Computed values

transition-state theory on RPBE with PBEsol's prefactor run on isolated Sn adatom at the A step of stepped Pt(111) (square microfacet) (remark: the same calculation in r2SCAN+rVV10 missed its lab check on barriers) finished: single-path rate of adatom descent at the step via the hopping mechanism at 25 °C = 1.1e+07 s⁻¹, single-path rate of adatom descent at the step via the hopping mechanism at 100 °C = 1.2e+08 s⁻¹, single-path rate of adatom descent at the step via the hopping mechanism at 250 °C = 1.8e+09 s⁻¹, single-path rate of adatom descent at the step via the hopping mechanism at 400 °C = 8.4e+09 s⁻¹
transition-state theory on r²SCAN+rVV10 with PBEsol's prefactor run on a single Al adatom at a B step (with a triangular microfacet) of Ru(0001) (remark: this method missed its lab check on barriers; the program warned about an electronic state; the slab's magnetism may be an artefact) finished: single-path rate of adatom descent at the step via the hopping mechanism at 25 °C = 99 s⁻¹, single-path rate of adatom descent at the step via the hopping mechanism at 100 °C = 13000 s⁻¹, single-path rate of adatom descent at the step via the hopping mechanism at 250 °C = 3.6e+06 s⁻¹, single-path rate of adatom descent at the step via the hopping mechanism at 400 °C = 7.9e+07 s⁻¹
transition-state theory on r²SCAN+rVV10 with PBEsol's prefactor run on isolated In adatom at the A step of stepped Pd(111) (square microfacet) (remark: this method missed its lab check on barriers; the slab's magnetism may be an artefact) finished: single-path rate of adatom descent at the step via the hopping mechanism at 25 °C = 300000 s⁻¹, single-path rate of adatom descent at the step via the hopping mechanism at 100 °C = 6.6e+06 s⁻¹, single-path rate of adatom descent at the step via the hopping mechanism at 250 °C = 2.2e+08 s⁻¹, single-path rate of adatom descent at the step via the hopping mechanism at 400 °C = 1.5e+09 s⁻¹
transition-state theory on r²SCAN+rVV10 run on one adsorbed hafnium atom at a step with a triangular microfacet (B type) on the (111) surface of silver (remark: this method missed its lab check on barriers; a lower route may have been missed; the adatom is metastable, as it's lower once it enters or rearranges the surface) finished: single-path rate of adatom descent at the step via the hopping mechanism at 25 °C = 0.095 s⁻¹, single-path rate of adatom descent at the step via the hopping mechanism at 100 °C = 41 s⁻¹, single-path rate of adatom descent at the step via the hopping mechanism at 250 °C = 42000 s⁻¹, single-path rate of adatom descent at the step via the hopping mechanism at 400 °C = 1.9e+06 s⁻¹
transition-state theory on RPBE with r²SCAN+rVV10's prefactor run on a single In adatom at an A step (with a square microfacet) of Au(111) (remark: the same calculation in r2SCAN+rVV10 missed its lab check on barriers; only a scale, as the barrier is under 3 kT) finished: single-path rate of adatom descent at the step via the hopping mechanism at 25 °C = 1e+11 s⁻¹, single-path rate of adatom descent at the step via the hopping mechanism at 100 °C = 1.6e+11 s⁻¹, single-path rate of adatom descent at the step via the hopping mechanism at 250 °C = 2.6e+11 s⁻¹, single-path rate of adatom descent at the step via the hopping mechanism at 400 °C = 3.4e+11 s⁻¹